DFT results

## alpha-cristobalite SiO2
rigid-ion Morse (force field) results
ΔE (vs. Fd-3m phase): -15.90 meV per atom

## rutile SnO2
HSE12s results
remark: doubtful: it includes the strain energy of another functional's geometry
ΔE (vs. Fd-3m phase): -272.4 meV per atom